DFT results

| Compound | System | Method | Remark | Highest filled level relative to the wurtzite film's (aligned at the anions) [eV] | Lowest empty level relative to the wurtzite film's (aligned at the anions) [eV] |
|---|---|---|---|---|---|
| (Ca, Si) co-doped layered hexagonal AlN with 16.7% Ca and 16.7% Si on the cation sites, layers held flat | clamped to the wurtzite phase's (0001) plane at +2% biaxial strain, one quasi-random Al32Ca8Si8N48 cell | HSE06 on r²SCAN+rVV10 geometries | not checked against measurements | 0.37 | 0.52 |
| planar-constrained hexagonal h-ZnO with 25% of the cations replaced by Ca | clamped to the wurtzite phase's (0001) plane at 0% biaxial strain, one quasi-random Zn36Ca12O48 cell | HSE06 on r²SCAN+rVV10 geometries | not checked against measurements | 0.01 | 0.32 |
| planar-constrained hexagonal h-AlN with 33.3% of the cations replaced by Y | clamped to the wurtzite phase's (0001) plane at 0% biaxial strain, one quasi-random Al32Y16N48 cell | HSE06 on r²SCAN+rVV10 geometries | not checked against measurements | 0.75 | -0.40 |
| AlN in the flat-layer P6_3/mmc-type hexagonal structure (planarity imposed), cation sites 6.25% occupied by Zr and 2.08% vacant for charge neutrality | clamped to the wurtzite phase's (0001) plane at 0% biaxial strain, one quasi-random Al44Zr3N48 cell | HSE06 on r²SCAN+rVV10 geometries | not checked against measurements | 0.26 | 0.14 |
| layered hexagonal (held flat) GaN with Gd on 33.3% of the cation sites | clamped to the wurtzite phase's (0001) plane at +1% biaxial strain, one quasi-random Ga32Gd16N48 cell | HSE06 on r²SCAN+rVV10 geometries | not checked against measurements; 4f levels left out | 0.54 | 0.07 |